Computed values

formula; symmetry; case; theory; remark; result
Nb2RuNi; P4/mmm; -; HISS; -; "density of states within about 0.2 eV of the Fermi level 0.670 states/eV per atom; mean Fermi velocity 6.092 10⁵ m/s"
Al3Ir2PdTi3; P-62m; -; SevenNet-l3i5 (machine-learned potential); -; bulk modulus 163 GPa
AsGa5N4; I-4m2; -; HSE12s; -; density of states within about 0.2 eV of the Fermi level 0.052 states/eV per atom
ordered Cd0.25Zn0.75S0.75Se0.25; R3m; -; r²SCAN; -; calculated smallest direct gap 1.852 eV
ordered NaBr0.25Cl0.75; Pm-3m; -; GGA-PBEsol; -; volume 23.2 Å³/atom
Zr2AgAl; I4/mmm; -; PET-MAD-S 1.6 (machine-learned potential); -; volume 19.4 Å³/atom
Al5CoRu4; P4/mmm; -; r²SCAN; -; formation energy -0.68 eV/atom
ordered ZrS1.5Se0.5; Pm; -; r2SCAN+D3(BJ); -; calculated band gap 0.53 eV
Ba2Sr2Cu; P4/mmm; -; r²SCAN; -; formation energy 0.02 eV/atom
Ag2GeHgSe3Te; Cm; -; r2SCAN+SOC; -; formation energy -0.22 eV/atom
GeSiSn; Imm2; -; optB88-vdW; -; formation energy 0.47 eV/atom
Al5Pt; I4/mcm; -; SG4; -; density of states within about 0.4 eV of the Fermi level 0.256 states/eV per atom
Be2CdPbSe4; I-4; -; GGA-PBEsol; -; electron effective mass 0.33 m_e
Rb2ZnGeTe4; I-42m; -; DFT-LDA; doubtful: the gap is so narrow that the bands may be inverted; electron effective mass 0.28 m_e
ordered Ga0.25Al0.75As0.5P0.5; P3m1; -; r²SCAN; -; formation energy -0.63 eV/atom
ordered In0.2Ga0.4Al0.4As; I-4m2; +3% [110] uniaxial strain; HSE; -; calculated band gap 1.27 eV
AlCuRh2; P4/mmm; -; LDA (VWN); -; "density of states within about 0.2 eV of the Fermi level 1.004 states/eV per atom; mean Fermi velocity 2.842 10⁵ m/s"
BGa4P4Sb; R3m; under 9 GPa pressure; HSE12s; -; volume 18.4 Å³/atom
YLuTa2O8; C2; -; AM05; doubtful: it includes the strain energy of another functional's geometry; energy of mixing from YTaO4 and LuTaO4 in the C2/c structure 0.920 meV/atom
La2PTe; P4/mmm; -; PET-OMat-S (machine-learned potential); -; lowest optical phonon at the zone centre (negative if imaginary) 62.04 cm⁻¹
Ag2Ir2Ni; R-3m; -; GGA-PBEsol; -; magnetic moment 0.04 μB/atom
ordered Sr0.75Ca0.25Cl2; Pm-3m; -; r²SCAN; -; volume 27.6 Å³/atom
V2Pt3Pd; Pmm2; -; HSE12; -; volume 14.1 Å³/atom
Ag2LaCu; F-43m; -; GGA-PBEsol; -; formation energy -0.06 eV/atom